Computed values

- tetragonal Ti3GeO8 [P-4m2, no. 115], Ta substituting for Ti (Ta_Ti) (site 1 of 2), sublattice concentration 1/12: HSE06 (remark: doubtful: it includes the strain energy of another functional's geometry) substitutional energy 1.5 eV
- B2 ruthenium monosilicide, In substituting for Si (In_Si), sublattice concentration 1/16: r2SCAN substitutional energy 1.8 eV
- orthorhombic cadmium diphosphide, Ga substituting for P (Ga_P) (site 2 of 2), sublattice concentration 1/16: r2SCAN substitutional energy 1.3 eV
- rhombohedral CsScS2 [R3m, no. 160], Sb substituting for S (Sb_S) (site 2 of 2), sublattice concentration 1/14: PBEsol substitutional energy 3.8 eV
- monoclinic Ca5ZnO6 [C2/m, no. 12], Na substituting for Ca (Na_Ca) (site 3 of 3), sublattice concentration 1/20: HSE06 (remark: doubtful: it includes the strain energy of another functional's geometry) substitutional energy 5.4 eV
- orthorhombic MgCd4Zn2Te7 [Imm2, no. 44], Hg substituting for Zn (Hg_Zn) (site 1 of 2), sublattice concentration 1/4: r2SCAN+rVV10 (remark: doubtful: it includes the strain energy of another functional's geometry) substitutional energy 0.7 eV
- Y5Ir3 [P63/mcm], Hf substituting for Y (14-fold site), 1 in 20: r2SCAN substitutional energy 0.0 eV
- LaRh2NiB [P2/m], Co substituting for Ni, 1 in 6: SOGGA (remark: doubtful: it includes the strain energy of another functional's geometry) substitutional energy 0.3 eV